[HSE06] SbScSe2Te [R3m], S substituting for Te, 1 in 7: calculated widest DOS gap near the Fermi level E_F = 0.811 eV, calculated electronic gap between occupied and empty levels = 0.811 eV
[HSE06@PBE] ordered Si0.5Sn0.5 [Cm, No. 8]: calculated widest DOS gap near the Fermi level E_F = 0.928 eV, calculated electronic gap between occupied and empty levels = 0.928 eV
[PBEsol] FePI [Pmn21, No. 31], neutral iron on the phosphorus site, 24-site supercell: calculated widest DOS gap near the Fermi level E_F = 0.318 eV, calculated electronic gap between occupied and empty levels = 0.318 eV
[HSE06@PBE] ordered Mg0.5Zn0.5O [P3m1, No. 156]: calculated widest DOS gap near the Fermi level E_F = 3.318 eV, calculated electronic gap between occupied and empty levels = 3.318 eV; vs expt.: Mg0.5Zn0.5O (alloy): band gap = 4.5 eV (film, metastable solid solution)
[LDA] rhombohedral KNbO3 [R3m, No. 160], tantalum substitutional on niobium, substituted fraction x = 1/9: calculated widest DOS gap near the Fermi level E_F = 2.080 eV, calculated electronic gap between occupied and empty levels = 2.080 eV
[PBE] YN [F-43m], neutral N interstitial, 32-atom cell: calculated widest DOS gap near the Fermi level E_F = 1.251 eV, calculated electronic gap between occupied and empty levels = 0.000 eV; vs expt.: undoped YN (Fm-3m): band gap = 1.5 eV
[HSE06] 4H-Ge [P63/mmc, No. 194]: calculated widest DOS gap near the Fermi level E_F = 0.550 eV, calculated electronic gap between occupied and empty levels = 0.550 eV
[PBEsol] β-ThCl4, neutral vacant chlorine site, 30-site supercell: calculated widest DOS gap near the Fermi level E_F = 3.704 eV, calculated electronic gap between occupied and empty levels = 0.045 eV
[PBE] ordered Mo0.5W0.5O3 [P4mm, No. 99], tantalum substitutional on tungsten, substituted fraction x = 1/4: calculated widest DOS gap near the Fermi level E_F = 0.567 eV, calculated electronic gap between occupied and empty levels = 0.000 eV
[r2SCAN] wurtzite SiGe [P63mc]: calculated widest DOS gap near the Fermi level E_F = 0.668 eV, calculated electronic gap between occupied and empty levels = 0.668 eV; vs expt.: Si0.5Ge0.5 (alloy, amorphous): optical gap = 1.45 eV (film, hydrogenated a-Si,Ge:H, about 50 at.% Ge, glow discharge, Tauc plot)
[PBEsol] ordered Ge1.5Si1.5N4 [Cc, No. 9], aluminum substitutional on germanium (site 3 of 3), substituted fraction x = 1/6: calculated widest DOS gap near the Fermi level E_F = 3.188 eV, calculated electronic gap between occupied and empty levels = 0.000 eV
[r2SCANh] SrWO4 [I41/amd, No. 141], vanadium substitutional on tungsten, 12.5% V-doped: calculated widest DOS gap near the Fermi level E_F = 4.051 eV, calculated electronic gap between occupied and empty levels = 1.025 eV, net μ_spin per cell = 1 Bohr magnetons, maximum site-projected spin moment = 0.256 Bohr magnetons